formula	space group	system	functional	remark	result
rutile TiO2 with 1 Sn for Ti in 8 formula units	-	(110) film clamped to the lattice of MoO2, space group Cm, the ideal rutile cell's axes a ≤ b, single domain at 0 K and fixed strain	r2SCAN+rVV10 with PBEsol's Born charges and ε∞	this method missed its lab check; the cell is polar, so this may be a frozen ferroelectric's response; undoped rutile TiO2 comes out much too soft	mean static permittivity 56.3; static permittivity normal to the film 73.6; static permittivity along a 51.3; static permittivity along b 51.3; static permittivity along c 66.4
dissociative (e,2e) reaction of gas-phase RhF₂(NH₂) leading to neutral RhF(NH₂) and the F⁺ ion	-	-	r2SCAN-D4//ωB97X-D3(BJ)	not checked against measurements; a ground state's spin is unsure	thermochemical threshold energy at 0 K 21.37 eV
β-gallium sesquioxide	-	Be-H pair (Be(Ga)–Hᵢ), charge 0, at a 4-fold site of Ga, Cs symmetry, local vibrational mode: the 2nd highest of 3, a bend or wag of H across its bond to O	PBEsol at r2SCAN's lattice	-	harmonic wavenumber 932 cm-1
a-InGaZnO (In:Ga:Zn = 1:4:1)	-	O atom (bonded to 3 Ga; 2.25 Å from the defect) at interstitial H (charge +1; as a hydroxyl; nearest metals Ga at 2.3 Å, Zn at 2.5 Å, Ga at 2.5 Å, Ga at 2.5 Å and Zn at 2.8 Å)	DFT-r2SCAN	not checked against measurements; a learned potential made the glass; without the cell's charged background, about 0.2 eV higher per unit of positive charge; with the core hole its sign may differ	initial-state O 1s binding-energy shift (relative to its element's mean in the defect-free film) -0.50 eV; initial-state O 1s binding-energy shift (relative to the same atom without the defect) 0.06 eV
(1̄11) face of bare monoclinic ZrO₂	-	ordered monolayer of the amine C18H39N (R-NH2 → RNH2*, R = octadecyl), 2.25 molecules per nm², 1 per cell	rev-vdW-DF2	this kind of calculation missed its lab check; such changes were mostly too negative	change in work function on coating (the step in the vacuum level, with no band bending) -1.38 eV
gas-phase ligand exchange between RhH(CO)₄ and AlCl₃ to form RhCl(CO)₄ and AlHCl₂	-	-	ωB97M-V//ωB97X-D3(BJ)	not checked against measurements	reaction enthalpy at 298 K 138.1 kJ/mol; Gibbs energy of reaction at 100 °C and 1 bar 134.1 kJ/mol; Gibbs energy of reaction at 200 °C and 1 bar 133.1 kJ/mol; Gibbs energy of reaction at 300 °C and 1 bar 132.2 kJ/mol; Gibbs energy of reaction at 400 °C and 1 bar 131.2 kJ/mol
interstitial chlorine in amorphous indium gallium zinc oxide (In:Ga:Zn = 5:1:6)	-	at a site where it rests at charge -1 as a chloride ion, with Cl bonded to Ga at 2.56 Å, Zn at 2.61 Å, Zn at 2.75 Å, In at 2.87 Å, In at 2.97 Å, Fermi level at the conduction band minimum, against ½Cl2	DD-PBE0	a learned potential made the glass; not checked against measurements; one site in one model	formation energy (charge -1) -0.95 eV
holes self-trapped as a peroxide in the +2 charge state in amorphous indium gallium oxide (In:Ga atomic ratio 3:1)	-	mean over sites at the top of the valence band, Fermi level at the conduction band minimum, against the perfect film	HISS	a learned potential made the glass; not checked against measurements, and a related check on crystals missed	formation energy (charge +2) 3.19 eV
zinc-blende cadmium(II) telluride	F4̄3m	Au on the Cd site	r2SCAN+rVV10	-	distance from the Au atom to its nearest neighbour, Te (charge 0) 2.71 Å; displacement of the Au atom from the lattice site (charge 0) 0.05 Å
gaseous MoO(OMe)2	-	name: dimethoxooxomolybdenum	r2SCAN-D4//ωB97X-D3(BJ)	a ground state's spin is unsure	electronic energy of the triplet relative to the singlet -0.09 eV
gaseous SiFCl3	-	name: trichlorofluorosilane	binary-encounter-Bethe (BEB) theory on Hartree-Fock orbitals with an ωB97M-V threshold	not checked against measurements	total electron-impact ionization cross section at 15 eV 0.683 Å²; total electron-impact ionization cross section at 20 eV 3.20 Å²; total electron-impact ionization cross section at 30 eV 7.13 Å²; total electron-impact ionization cross section at 50 eV 10.6 Å²; total electron-impact ionization cross section at 70 eV 11.5 Å²; total electron-impact ionization cross section at 100 eV 11.3 Å²
a-GaZnO (Ga:Zn = 1:2)	-	O atom (bonded to 4 Zn; 3.44 Å from the defect) at interstitial H (charge +1; as a hydroxyl; nearest metals Ga at 2.4 Å, Zn at 2.5 Å, Zn at 2.6 Å, Ga at 2.8 Å and Zn at 3.1 Å)	DFT-r2SCAN	not checked against measurements; a learned potential made the glass; without the cell's charged background, about 0.2 eV higher per unit of positive charge; with the core hole its sign may differ	initial-state O 1s binding-energy shift (relative to its element's mean in the defect-free film) 0.11 eV; initial-state O 1s binding-energy shift (relative to the same atom without the defect) 0.02 eV